Calculated properties

monoclinic HgBeTe2 (space group Cm) by r²SCAN+rVV10 and r²SCAN (remark: signs depend on the cell's orientation) → e11 0.10 C/m2, e12 -0.04 C/m2, e13 -0.03 C/m2, e15 0.06 C/m2, e24 0.07 C/m2, e26 0.00 C/m2